{"formula": "PdPtSbI", "sg": "P3m1", "case": "(11-20) surface, 6.3 Å film", "xc": "r2SCAN+SOC", "remark": "doubtful: it includes the strain energy of another functional's geometry", "surface energy [J/m2]": 0.4}
{"formula": "orthorhombic CdCuGe(010)", "sg": "Ima2", "case": "9.5-Å-thick slab", "xc": "PET-MAD-S 1.6 (machine-learned potential)", "surface energy [J/m2]": 0.9}
{"formula": "TaMo", "sg": "Pm-3m", "case": "(110) surface, 18.1 Å film", "xc": "PET-OMAD-S (machine-learned potential)", "surface energy [J/m2]": 2.9}
{"formula": "trigonal WSiGe(0001)", "sg": "P3212", "case": "6.7-Å-thick slab", "xc": "DFT-LDA", "remark": "doubtful: it includes the strain energy of another functional's geometry", "surface energy [J/m2]": 2.0}
{"formula": "InGaS2", "sg": "Pmn21", "case": "(100) surface, 5.7 Å film", "xc": "rev-vdW-DF2", "remark": "doubtful: it includes the strain energy of another functional's geometry", "surface energy [J/m2]": 0.8}
{"formula": "L12 Fe3Ni(111)", "case": "6.0-Å-thick slab", "xc": "DFT (PBEsol)", "surface energy [J/m2]": 2.6}
{"formula": "Ti5Nb", "sg": "Cm", "case": "(010) surface, 5.7 Å film", "xc": "MACE-MPA-0 (machine-learned potential)", "surface energy [J/m2]": 1.8}
{"formula": "monoclinic MnReGe2(001)", "sg": "P21", "case": "14.4-Å-thick slab", "xc": "DFT (PBEsol)", "surface energy [J/m2]": 2.3}
{"formula": "orthorhombic titanium orthosilicate(100)", "sg": "Pmn21", "case": "4.2-Å-thick slab", "xc": "DFT (PBE)", "surface energy [J/m2]": 1.7}
{"formula": "rhombohedral ordered W0.5Mo0.5B2(11-20)", "sg": "R3m", "case": "6.0-Å-thick slab", "xc": "DFT (PBEsol)", "surface energy [J/m2]": 3.3}
{"formula": "KFe2As2", "sg": "I4/mmm", "case": "(101) surface, 7.1 Å film", "xc": "DFT (PBEsol)", "surface energy [J/m2]": 1.0}
{"formula": "Heusler LuCu2In(110)", "sg": "Fm-3m", "case": "9.3-Å-thick slab", "xc": "DFT (PBE)", "surface energy [J/m2]": 1.2}
{"formula": "PdNiSi2", "sg": "Pmc21", "case": "(010) surface, 5.8 Å film", "xc": "DFT (PBEsol)", "surface energy [J/m2]": 2.0}
{"formula": "rhombohedral IGZO(11-20)", "sg": "R3m", "case": "8.3-Å-thick slab", "xc": "AM05", "remark": "doubtful: it includes the strain energy of another functional's geometry", "surface energy [J/m2]": 1.1}
{"formula": "tetragonal Pb4SnSe5(100)", "sg": "I4/mmm", "case": "4.3-Å-thick slab", "xc": "DFT (PBE)", "remark": "doubtful: it includes the strain energy of another functional's geometry", "surface energy [J/m2]": 0.2}
{"formula": "WCu", "sg": "P4/mmm", "case": "(110) surface, 14.9 Å film", "xc": "DFT (PBE)", "surface energy [J/m2]": 2.5}